Computed values

## Ba (space group Cmcm), crystal structure from r2SCAN, cell edges a, c, b in order of increasing length
HSE06 results
remark: the structure isn't fully relaxed; the lattice has imaginary phonons at 295 K in one or more functionals
product of bulk resistivity and electron mean free path for current along a, with constant mean free path: 37.2 ×10⁻¹⁶ Ω m²
resistivity–mean free path product for transport along b, constant-λ approximation: 40.9 ×10⁻¹⁶ Ω m²
resistivity–mean free path product for transport along c, constant-λ approximation: 32.9 ×10⁻¹⁶ Ω m²
resistivity scaling figure of merit ρλ (constant-λ approximation, from orientation-averaged σ): 36.7 ×10⁻¹⁶ Ω m²